[HSE06] ScZr2Bi (Cmcm), (001) surface, 4.3 Å film (remark: doubtful: it includes the strain energy of another functional's geometry): surface energy γ = 1.35 J/m^2
[WC] TiSbTe (Immm): DOS within ~0.4 eV of E_F = 0.310 states/eV per atom
[PET-OMat-S (machine-learned potential)] Pb2Sn2SeTe3 (C2/m): V/N = 32.8 Å3/atom
[HSE06] ScInGa2O6 (Cm), neutral oxygen vacancy defect (next to 1 Ga), 30-atom supercell, elemental reference states: energy of formation = 4.64 eV
[PBEsol] orthorhombic perovskite zinc metagermanate, substitutional silicon on the zinc site, on 1 of 8 sublattice sites (remark: doubtful: the moment doesn't fit the electron count, so bands are partly filled on this k-mesh): total spin moment per cell = 0.667 μB, maximum site-projected spin moment = 0.167 μB
[LDA] VPt7 (I4/mmm), (100) surface, 5.8 Å film: workfunction = 5.50 eV
[HSE06+D3] In2Po5 (C2/m), sheet, 2L: theoretical energy gap = 1.14 eV
[r2SCAN] YZrAs (I4/mmm), (100) surface, 8.1 Å thick film: DOS within ~0.2 eV of E_F = 0.975 states/eV per atom
[HSE06] Ca4AuBi3 (P4/mmm), substitutional mercury on the gold site, on 1 of 4 sublattice sites: substitution energy = 0.31 eV
[rev-vdW-DF2] BaSrPdAg (F-43m), neutral barium vacancy defect, 32 atoms/cell: DOS within ~0.4 eV of E_F = 0.450 states/eV per atom
[r2SCAN] Ba2Se3S (P1), substitutional phosphorus on the selenium site (site 2 of 3), on 1 of 18 sublattice sites: substitution energy = 1.29 eV
[HSE06] CaPd2GaGe (P4/nmm): DOS within ~0.4 eV of E_F = 0.428 states/eV per atom
[PET-OMAD-S (machine-learned potential)] Ge3SSeTe (P1), neutral Ge vacancy (next to 2 S, 3 Se and 1 Te), 36-atom cell, from the pure elements: energy of formation = 0.11 eV
[r2SCAN] FeCo5Pd (R3m), (11-20) surface, 5.1 Å film: DOS within ~0.2 eV of E_F = 0.808 states/eV per atom, degree of spin polarisation around E_F = -58.16 %, maximum site-projected spin moment = 3.101 μB
[MACE-MPA-0 (machine-learned potential)] TiCr2O6 (P-31m): V/N = 10.2 Å3/atom
[PBEsol] TiTaW (P3m1), (11-20) surface, 4.5 Å thick film: theoretical energy gap = 0.00 eV
[LDA] BaPdGeSi2 (I4mm), neutral palladium antisite on the silicon site, 45-atom supercell, elemental reference states (remark: doubtful: it includes the strain energy of another functional's geometry): energy of formation = 0.21 eV
[r2SCAN] Sc2NiIn (P4/mmm): DOS within ~0.2 eV of E_F = 0.578 states/eV per atom, average v_F = 4.612 10⁵ m/s
[r2SCAN] vacancy-ordered double perovskite rubidium hexabromopalladate(IV) (Fm-3m), (110) surface, 14.6 Å thick film: surface energy γ = 0.13 J/m^2
[HSE06] diantimony tritelluride, substitutional chlorine on the tellurium site (3-fold site) in a sheet, on 1 of 36 sublattice sites (remark: doubtful): workfunction = 4.47 eV
[r2SCAN+SOC] SrPdAuAsBi (P4/nmm): DOS within ~0.4 eV of E_F = 0.418 states/eV per atom
[PBEsol] MgAg8In2 (C2/m), (100) surface, 13.9 Å thick film: surface energy γ = 0.95 J/m^2
[r2SCAN] TiTa2NbC4 (I-4m2), (100) surface, 6.6 Å thick film: workfunction = 3.36 eV
[MACE-MPA-0 (machine-learned potential)] BaSrAl2 (Cmcm): heat of formation = -0.18 eV/atom
[PBEsol] Nb2V2C3 (R3m), N substituting for C (site 1 of 3), 1 in 12: DOS within ~0.4 eV of E_F = 0.563 states/eV per atom
[PBEsol+DMFT] CrAl3, (0001) film, ≈9 Å thick, Al → In substitution at the outermost Al sites: theoretical energy gap = 0.00 eV
[r2SCAN+D3(BJ)] laurionite-type SrHOI: theoretical energy gap = 4.66 eV
[LDA] MoAl5 (P6_322), substitutional bismuth on the molybdenum site, on 1 of 8 sublattice sites: DOS within ~0.4 eV of E_F = 0.315 states/eV per atom
[r2SCAN] MnPd9Au2 (P4/mmm), substitutional copper on the gold site, on 1 of 4 sublattice sites: substitution energy = 0.11 eV
[r2SCAN] Mo2CSi (P-6m2), (11-20) surface, 5.9 Å thick film: mean NN distance = 2.164 angstrom, height difference between the highest and lowest nuclei in the film = 4.393 angstrom, shortest interatomic distance = 1.966 angstrom
[HSE06] CdHg2STe2 (Imm2), (100) surface, 8.9 Å thick film: conduction band minimum below the vacuum level = 4.37 eV
[LDA (VWN)] Ba2ZnBi2 (Cmc21), (100) surface, 9.7 Å film: theoretical minimum direct band gap = 0.408 eV